Task: estimate the HSE06 hybrid DFT result for Sc on Si's site next to Sc on Si's site in 4H-SiC (space group P63mc) (4H polytype, charge -1, spin 1/2, on the quasi-cubic site of Si and the quasi-cubic site of Si, about C1 symmetry, nucleus: C with 2 Si at 1.81 to 1.82 Å and 2 Sc at 2.09 to 2.12 Å, with the most spin).
Answer: principal ¹³C hyperfine coupling constant of smallest magnitude -13.1 MHz, A(¹³C) principal value (second largest in magnitude) -15.1 MHz, ¹³C hyperfine tensor eigenvalue with the largest absolute value 148 MHz and core-polarization correction to the ¹³C Fermi-contact hyperfine coupling -62.2 MHz